DFT results

## NMe3 adsorbed on bare cubic TaN(100), distorted, adsorbed as the whole molecule, 0.65 per square nanometre
vdW-DF2 results
remark: the thin slab distorts; the surface is metastable, as it has a lower form
shortest N-Ta bond length between adsorbate and surface: 2.58 angstrom